{"compound": "low-density amorphous InGaZnO4 (5.24 g/cm³)", "system": "Ga atom (neighbours O at 1.81, 1.82 and 1.85 Å; nearest metal Zn at 3.05 Å; 1.92 Å from the defect) at an O vacancy (charge +1; the missing O was bonded to 2 Ga and 2 Zn; nearest metals Ga at 1.7 Å, Ga at 1.9 Å, Zn at 2.5 Å, Zn at 3.3 Å and Zn at 3.7 Å)", "method": "HSE06 on r²SCAN geometries", "remark": "not checked against measurements; a learned potential made the glass; this method's Ga and In couplings were 30 to 70% too small in two measured radicals; the isotropic part lacks core polarization; this form is never the stable one in HSE06", "isotropic ⁶⁹Ga hyperfine coupling [MHz]": 563, "principal ⁶⁹Ga hyperfine value (smallest in size) [MHz]": 521, "principal ⁶⁹Ga hyperfine value (middle in size) [MHz]": 525, "principal ⁶⁹Ga hyperfine value (largest in size) [MHz]": 643}